DFT results

At the r2SCAN+rVV10 level, the band of the antisymmetric Si-C stretch of CH3 bonded to Si (mixed with the rock of CH3 bonded to Si; one mode per cell) at the reacting site after the step O-H* + SiMe3(NMe2) → O-SiMe3* + HNMe2 on α-cristobalite SiO2(101) with 4.9 single silanols per nm² (1.6 nm² cell) (remark: the product may have lower forms; less sure, as it couples to atoms that were held) shows a share of the named motion in the band of 41 %.
At the r2SCAN level, a pair made of a H interstitial defect and La-site Hf in A-type La2O3 (charge +2, C1 symmetry, further mode above the host's phonon bands: the highest of 2, largest on an O with 1 Hf, 3 La and 4 O as neighbours) shows a harmonic wavenumber of 666 cm-1.
According to HSE06, a pair made of Hf-site Ti and Hf-site Sr in monoclinic HfO2 [P21/c, monoclinic] (charge -1, spin 1/2, about C1 symmetry, nucleus: O with 1 O at 2.12 Å and 3 Hf at 2.13 to 2.20 Å, with the most spin) (remark: this charge is never the stable one) has a net p spin on the atom (in its PAW sphere) of 0.504 electrons.
At the r2SCAN level, one added atom of zinc in hexagonal B2Nb [P6/mmm, hexagonal] (on a B site, having kicked out the B atom) shows a magnetic moment of Zn of 0 μB, a relaxation volume of 19.6 Å³ and a shortest Zn-B distance of 1.98 Å.
According to DD-PBE0 on HSE06 geometries, vanadium (V, which isn't a vacancy) on Al's site in alpha-Al2O3 [R-3c] (charge +1, spin 1/2, about C1 symmetry, nucleus: Al with 6 O at 1.84 to 1.98 Å, 3.55 Å from the atom with the most spin) (remark: the isotropic part lacks core polarization) has an isotropic ²⁷Al hyperfine coupling a of 6.78 MHz and an axial ²⁷Al hyperfine coupling b (A∥ = a + 2b) of 1.00 MHz.
At the r2SCAN+rVV10 level, rock salt ZnO with Li on 16.7% of the cation sites and Y on 16.7% of the cation sites (stress-free, one quasi-random Zn32Li8Y8O48 cell) (remark: this method missed its lab check) shows an energy relative to the wurtzite phase of -0.2 meV per formula unit.
According to r2SCAN-D4//ωB97X-D3(BJ), the gas-phase dissociation W(CO)4(NMe3) → W(CO)4 + NMe3 (remark: not checked against measurements) has a bond dissociation energy at 0 K of 1.76 eV.
According to HSE06 on r2SCAN geometries, a Zn atom (bonded to 4 O at 1.87 to 2.04 Å) (the lower in coupling of 2 such) in a-InGaZnO (In:Ga:Zn = 2:1:3) (pristine, quenched model 7) (remark: such values missed their lab check; a learned potential made the glass) has a quadrupole coupling C_Q of ⁶⁷Zn of -28.6 MHz.
At the LC-ωPBE + transition-state theory with a kT/h prefactor level, a Si dangling bond (backed by two Si and one Ge, a model of the Pb1 centre) near the interface of SiO2 on biaxially strained Si0.5Ge0.5(001) (in-plane lattice constant of Si) (1.0 Å into the Si0.5Ge0.5 from interface 1, total charge 0, reaction: Si• + H2O → Si-OH + H) (remark: one path at one site in one model; the bonds that change differ from those named; the released atom ends up bonded, not free; an end point may not be fully relaxed; not checked against measurements) shows a log10 of the zero-point-corrected forward rate per second (at 125 °C) of -7.2 and a log10 of the zero-point-corrected forward rate per second (at 400 °C) of 1.2.
According to rev-vdW-DF2, subsurface interstitial O under the Mo/Si-terminated tetragonal MoSi2(110) surface (the most weakly bound atom of an adsorbed layer of 9.3 O atoms/nm² (5 per cell), with the others left on the surface, most stable site 2.15 to 4.3 Å deep) (remark: this method missed its lab check on pure metals) has an energy relative to O on the surface of 3.09 eV.
At the r2SCAN ΔSCF on r2SCAN+rVV10 geometries level, a C atom (bonded to 3 H and N; C-N 1.44 Å; one of 6 alike) of intact adsorbed Zr(NMe2)4 on F/Si(100)-(2×1) (1 ML, one F per dimer atom) (0.85 nm⁻² coverage) (remark: not checked against measurements; at best metastable, as a reacted form is lower) shows a core-level C 1s binding-energy shift (relative to C bonded to 3 H and N in gaseous Zr(NMe2)4, a mean over 8 such atoms) of 0.63 eV, an initial-state part of the C 1s shift (relative to C bonded to 3 H and N in gaseous Zr(NMe2)4, a mean over 8 such atoms) of 1.48 eV and a final-state (screening) part of the C 1s shift (relative to C bonded to 3 H and N in gaseous Zr(NMe2)4, a mean over 8 such atoms) of -0.85 eV.
According to rev-vdW-DF2, cyclo[CH(CH3)CH2N(CH3)2SiHO] adsorbed on Ni(111) has a net Bader charge on the adsorbate of 0.56 e, a work function change on adsorption (one adsorbate per 0.85 nm²) of -2.34 eV and a highest harmonic wavenumber of the adsorbate of 3040 cm-1.